{"formula": "RbKSe5 (010)", "sg": "Cm, no. 8", "case": "slab thickness = 12.6 Å", "xc": "DFT (PBEsol)", "surface energy [J/m2]": 0.3}
{"formula": "Ba2BiSbO6 (010)", "sg": "C2/m, no. 12", "case": "slab thickness = 12.0 Å", "xc": "HISS", "remark": "doubtful: it includes the strain energy of another functional's geometry", "surface energy [J/m2]": 0.8}
{"formula": "NbAu2 (10-10)", "sg": "P6/mmm, no. 191", "case": "slab thickness = 8.0 Å", "xc": "WC", "remark": "doubtful: it includes the strain energy of another functional's geometry", "surface energy [J/m2]": 2.2}
{"formula": "ordered In0.25Ga0.75P0.25As0.75 (11-20)", "sg": "R3m, no. 160", "case": "slab thickness = 4.0 Å", "xc": "r2SCAN meta-GGA", "surface energy [J/m2]": 0.5}
{"formula": "Cs2IrCl4Br2 (100)", "sg": "I4/mmm, no. 139", "case": "slab thickness = 3.7 Å", "xc": "r2SCAN+SOC", "remark": "doubtful", "surface energy [J/m2]": 0.1}
{"formula": "barium nickel trioxide (11-20)", "sg": "P63mc, no. 186", "case": "slab thickness = 8.4 Å", "xc": "DFT (PBEsol)", "surface energy [J/m2]": 0.9}
{"formula": "L10 CoNi (110)", "sg": "P4/mmm, no. 123", "case": "slab thickness = 10.3 Å", "xc": "DFT (PBEsol)", "surface energy [J/m2]": 2.8}
{"formula": "Hf3Ti2TaN6 (010)", "sg": "C2/m, no. 12", "case": "slab thickness = 14.0 Å", "xc": "PET-MAD-S 1.6 (machine-learned potential)", "surface energy [J/m2]": 2.8}
{"formula": "ZrMoSi (001)", "sg": "Pnma, no. 62", "case": "slab thickness = 16.3 Å", "xc": "DFT-LDA", "remark": "doubtful: it includes the strain energy of another functional's geometry", "surface energy [J/m2]": 2.7}
{"formula": "Ag2Cu3", "sg": "P4/mmm", "case": "(110) surface, 7.9 Å film", "xc": "r2SCAN+SOC", "remark": "doubtful: it includes the strain energy of another functional's geometry", "surface energy [J/m2]": 1.3}
{"formula": "Mg5Rh4Pd (110)", "sg": "P4/mmm, no. 123", "case": "slab thickness = 8.8 Å", "xc": "r2SCAN+rVV10", "remark": "doubtful: it includes the strain energy of another functional's geometry", "surface energy [J/m2]": 1.8}
{"formula": "BaCaSi (010)", "sg": "Pnma, no. 62", "case": "slab thickness = 10.0 Å", "xc": "MACE-MPA-0+D3(BJ) (machine-learned potential)", "surface energy [J/m2]": 0.7}